First-principles data

- Nd<sub>3</sub>SnN (Pm-3m): PBEsol net magnetic moment μ 2.17 μB per atom
- Mo<sub>2</sub>WMn<sub>6</sub>Pt<sub>3</sub> (C2/m): PBEsol net magnetic moment μ 0.46 μB per atom
- MnCr<sub>7</sub> (I4/mmm): PBEsol+SOC (remark: doubtful: the run may have ended in a false, metastable or unconverged electronic or spin state) net magnetic moment μ 0.00 μB per atom
- NdHI<sub>2</sub> (P6<sub>3</sub>/mmc), +0.75% shear strain between [11-20] and [0001]: r2SCAN+SOC net magnetic moment μ 0.75 μB per atom
- CaMnBr<sub>5</sub>Cl (P1): MS0 net magnetic moment μ 0.38 μB per atom
- Ru<sub>3</sub>CoNi<sub>2</sub> (Pmmm): optPBE-vdW net magnetic moment μ 0.24 μB per atom
- TiIrCo<sub>2</sub> (P4/mmm), on the lattice of TiIrPt2: LDA net magnetic moment μ 0.56 μB per atom
- Co<sub>2</sub>GaBiO<sub>6</sub> (R3): LDA (remark: not the ground state) net magnetic moment μ 0.30 μB per atom
- VSe2 (R3m), at 1 GPa: MGGAC net magnetic moment μ 0.33 μB per atom
- NbCoAg (P6<sub>3</sub>/mmc): r2SCAN+SOC net magnetic moment μ 0.42 μB per atom
- NaIrF<sub>6</sub> (R-3): r2SCAN+rVV10 net magnetic moment μ 0.25 μB per atom
- MnSnF<sub>6</sub> (Fm-3m): DD-r2SCANH (remark: not the ground state) net magnetic moment μ 0.62 μB per atom